According to r2SCAN and PBEsol+U, MgMnHfS4 (Imma) has a static k value of 19. At the r2SCAN+SOC level, holes in Sr2MgCrN4 (Pmmn) (remark: The undoped crystal's own electrons and holes change the coefficient by 10 μV/K or more up to 10¹⁸ per cm³ at 900 K, and the second set's often at heavier doping and lower temperature too. Those values hang on the gap, and on giving electrons and holes the same relaxation time. r2SCAN usually makes a gap too narrow. HSE06 gives these bands a gap of 1.97 eV) shows a S (600 K, doping 1e+18 cm⁻³) of 731 μV K⁻¹, a S (600 K, doping 1e+19 cm⁻³) of 533 μV K⁻¹, a S (600 K, doping 1e+20 cm⁻³) of 338 μV K⁻¹ and a S (600 K, doping 1e+21 cm⁻³) of 166 μV K⁻¹. According to r2SCAN+U+rVV10 and HSE06, Fe3(SO4)2(OH)5·2H2O (P1) (remark: signs depend on the cell's orientation) has an e21 of 0.06 C/m2, an e22 of 0.09 C/m2, an e23 of 0.21 C/m2, an e24 of -0.07 C/m2, an e25 of 0.13 C/m2 and an e26 of 0.02 C/m2. At the r2SCAN level, SrGeIrO6 (P-31c) (at 600 K) shows a median MFP of heat-carrying phonons of 14 nm, a median heat-carrier speed of 2.7 km/s and a median τ of heat-carrying phonons of 5.4 ps. At the r2SCAN level, Sr3Ga3SbSi2O14 (P321) shows an average on-site IFC (Sr) of 108 N/m, an average on-site IFC (Ga) of 371 N/m, an average on-site IFC (Sb) of 631 N/m, an average on-site IFC (Si) of 741 N/m and an average on-site IFC (O) of 276 N/m. At the r2SCAN+U level, MnAu2F8 (P21/c) (remark: without LO-TO splitting) shows a highest optical phonon frequency at Γ of 623 cm-1. At the r2SCAN level, Na2BO2(OH) (Pnma) shows a dimensionless Fröhlich coupling strength for electrons of 3.25, a conduction-band polaron binding energy of 201 meV, an electron polaron effective mass of 1.1 mₑ, an αh of 9.68 and a mean polar LO phonon energy of 59 meV. According to r2SCAN, Zr2Ni7 (C2/m) has a highest phonon energy ħω_max of 48 meV. According to HSE06+SOC, CuMo2SbO8 (C2/c) has a S_undoped(900 K) with DOS scattering of -845 μV K⁻¹. According to r2SCAN, trirutile lithium hexafluorotitanate (remark: without LO-TO splitting) has a highest optical phonon frequency at Γ of 710 cm-1. At the r2SCAN level, K2PbO3 (potassium plumbate) (Pnma) (at 300 K) shows a frequency at 50% cumulative lattice thermal conductivity for 100 nm grains of 51 cm-1 and a frequency at 90% cumulative lattice thermal conductivity for 100 nm grains of 346 cm-1. According to r2SCAN, full-Heusler Fe2NbAl (Fm-3m) (at 300 K) has a 3rd-order/2nd-order force ratio in percent for thermal displacements with classical statistics of 9, a % of heat-carrying phonon scattering from 4ph processes of 5 and a Wigner coherence term as a percentage of total κL of 0.00.